First-principles data

As measured, SbSI (phase not stated) has a refractive index of 3.2 (single crystal, middle principal value, typical value). According to r2SCAN+rVV10 with independent particles and r2SCAN+rVV10's gap, at long wavelengths, paraelectric SbSI [Pnma] has a zero-frequency birefringence at the independent-particle level of 0.697 and a n(0) (IPA) of 3.23.

According to r2SCAN+rVV10 with independent particles and HSE06's gap, at long wavelengths, BaSn2S5 [Pccn] has a zero-frequency birefringence at the independent-particle level of 0.080 and a n(0) (IPA) of 2.51.

According to r2SCAN+rVV10 with independent particles and HSE06's gap, at long wavelengths, trigonal Cs3Sn2Br9 [P3m1] has a zero-frequency birefringence at the independent-particle level of 0.081 and a n(0) (IPA) of 2.28.

According to r2SCAN with independent particles and r2SCAN's gap, at long wavelengths, BaZnSbH [P3m1] has a zero-frequency birefringence at the independent-particle level of 0.464 and a n(0) (IPA) of 3.21.

At the r2SCAN+rVV10 with independent particles and HSE06's gap, at long wavelengths level, tetragonal NaInGeTe4 [I-4] shows a zero-frequency birefringence at the independent-particle level of 0.146 and a n(0) (IPA) of 2.79.

According to r2SCAN with independent particles and HSE06's gap, at long wavelengths, orthorhombic tantalum(V) nitride [Cmcm] has a zero-frequency birefringence at the independent-particle level of 0.079 and a n(0) (IPA) of 2.92.

According to r2SCAN+rVV10 with independent particles and HSE06's gap, at long wavelengths, PdSeO4 [C2/c] has a zero-frequency birefringence at the independent-particle level of 0.230 and a n(0) (IPA) of 1.99.

According to r2SCAN with independent particles and HSE06's gap, at long wavelengths, orthorhombic In2PO2N [Cmc21] has a zero-frequency birefringence at the independent-particle level of 0.192 and a n(0) (IPA) of 2.60.

According to r2SCAN with independent particles and HSE06's gap, at long wavelengths, rhombohedral Sr2ZrTeO6 [R-3] has a zero-frequency birefringence at the independent-particle level of 0.023 and a n(0) (IPA) of 2.25.

According to r2SCAN+rVV10 with independent particles and HSE06's gap, at long wavelengths, rhombohedral RbBr2Cl [R3m] has a zero-frequency birefringence at the independent-particle level of 0.913 and a n(0) (IPA) of 2.00.

According to r2SCAN+rVV10 with independent particles and r2SCAN+rVV10's gap, at long wavelengths, Pb2SBr2 [R-3m] has a zero-frequency birefringence at the independent-particle level of 0.078 and a n(0) (IPA) of 2.71.

According to r2SCAN with independent particles and G0W0's gap, at long wavelengths, triclinic As8O11 [P1] has a zero-frequency birefringence at the independent-particle level of 0.087 and a n(0) (IPA) of 1.90.

At the r2SCAN with independent particles and r2SCAN's gap, at long wavelengths level, GeSiHI [P3m1] shows a zero-frequency birefringence at the independent-particle level of 0.313 and a n(0) (IPA) of 2.63.

According to r2SCAN with independent particles and HSE06's gap, at long wavelengths, trigonal Hg6(PF6)Te4F3 [P3m1] has a zero-frequency birefringence at the independent-particle level of 0.004 and a n(0) (IPA) of 2.25.

According to r2SCAN with independent particles and HSE06's gap, at long wavelengths, orthorhombic BaNb6O16 [Amm2] has a zero-frequency birefringence at the independent-particle level of 0.288 and a n(0) (IPA) of 2.30.

In the lab, SnTe (Fm-3m) shows a refractive index of 6.5. At the r2SCAN+rVV10 with independent particles and HSE06's gap, at long wavelengths level, orthorhombic tin telluride [Cmc21] shows a zero-frequency birefringence at the independent-particle level of 0.917 and a n(0) (IPA) of 4.57.

According to r2SCAN with independent particles and HSE06's gap, at long wavelengths, monoclinic CaAc2HfS6 [P21/c] has a zero-frequency birefringence at the independent-particle level of 0.043 and a n(0) (IPA) of 2.43.

According to r2SCAN+rVV10 with independent particles and HSE06's gap, at long wavelengths, Zn4SbBr5 [Pmm2] has a zero-frequency birefringence at the independent-particle level of 0.045 and a n(0) (IPA) of 2.15.

According to r2SCAN+rVV10 with independent particles and r2SCAN+rVV10's gap, at long wavelengths, Na4HgP2 [R-3m] has a zero-frequency birefringence at the independent-particle level of 0.880 and a n(0) (IPA) of 2.52.

According to r2SCAN+rVV10 with independent particles and HSE06's gap, at long wavelengths, monoclinic Ca4SbBr5 [C2/m] has a zero-frequency birefringence at the independent-particle level of 0.065 and a n(0) (IPA) of 2.03.

According to r2SCAN+rVV10 with independent particles and HSE06's gap, at long wavelengths, ThBr2Cl2 [C2/m] has a zero-frequency birefringence at the independent-particle level of 0.089 and a n(0) (IPA) of 1.88.

At the r2SCAN+rVV10 with independent particles and HSE06's gap, at long wavelengths level, Na2CuGaP2 [Pmmn] shows a zero-frequency birefringence at the independent-particle level of 0.965 and a n(0) (IPA) of 3.14.

According to r2SCAN+rVV10 with independent particles and r2SCAN+rVV10's gap, at long wavelengths, rhombohedral K4CdP2 [R-3m] has a zero-frequency birefringence at the independent-particle level of 0.631 and a n(0) (IPA) of 2.35.

According to r2SCAN with independent particles and HSE06's gap, at long wavelengths, tetragonal Sn3O2F2 [P-421c] has a zero-frequency birefringence at the independent-particle level of 0.035 and a n(0) (IPA) of 1.94.

According to r2SCAN with independent particles and r2SCAN's gap, at long wavelengths, KGa3 [I-4m2] has a zero-frequency birefringence at the independent-particle level of 0.679 and a n(0) (IPA) of 5.20.

At the r2SCAN+rVV10 with independent particles and HSE06's gap, at long wavelengths level, InSnO3F [Amm2] shows a zero-frequency birefringence at the independent-particle level of 0.105 and a n(0) (IPA) of 1.86.

At the r2SCAN+rVV10 with independent particles and HSE06's gap, at long wavelengths level, rhombohedral Sr2CuSbI2 [R3m] shows a zero-frequency birefringence at the independent-particle level of 0.364 and a n(0) (IPA) of 2.51.

At the r2SCAN with independent particles and HSE06's gap, at long wavelengths level, CsRbBr6 [I422] shows a zero-frequency birefringence at the independent-particle level of 0.739 and a n(0) (IPA) of 2.10.

According to r2SCAN with independent particles and HSE06's gap, at long wavelengths, SnF2 [P42/mnm] has a zero-frequency birefringence at the independent-particle level of 0.010 and a n(0) (IPA) of 1.88.

At the r2SCAN with independent particles and HSE06's gap, at long wavelengths level, Cs5Hg6Sn5F29 [P2/m] shows a zero-frequency birefringence at the independent-particle level of 0.309 and a n(0) (IPA) of 1.71.

At the r2SCAN+rVV10 with independent particles and r2SCAN+rVV10's gap, at long wavelengths level, orthorhombic K2AgAs [Cmcm] shows a zero-frequency birefringence at the independent-particle level of 0.486 and a n(0) (IPA) of 2.70.

According to r2SCAN+D4 with independent particles and r2SCAN+D4's gap, at long wavelengths, orthorhombic ZnSbAs [Pna21] has a zero-frequency birefringence at the independent-particle level of 0.018 and a n(0) (IPA) of 3.48.